First-principles data

MnTe2 (Cmce), -0.8% biaxial strain in the (001) plane; HSE06 hybrid DFT; highest spin moment of any atom: 3.847 μ_B; vs lab value: unstrained MnTe2 (cubic, Pa-3): ordered moment 5 μB (for Mn, 4.2 K)
AgIn₈ (I4/mmm), at 6 gigapascals; r2SCAN meta-GGA; unit-cell edge length a: 9.608 angstrom; c: 4.400 angstrom; calculated density: 8.392 g cm⁻³; average distance from each atom to its closest neighbor: 3.108 angstrom; shortest In–neighbor distance in the first coordination shell: 3.087 angstrom; longest In bond length in the first coordination shell: 3.311 angstrom
BaCuZn₂ (Cmcm), +1.5% strain along [100], no Poisson relaxation; r2SCAN meta-GGA; mean density of states in a window of roughly ±0.2 eV centred on EF: 0.480 states/eV per atom; strain energy Es: 1.571 meV per atom; longitudinal stress in uniaxial tension (+) or compression (−): 1.288 GPa
Sc₃Al (Pm-3m), at the lattice parameters of Sc₃Sn; HSEsol; bulk modulus: 59 GPa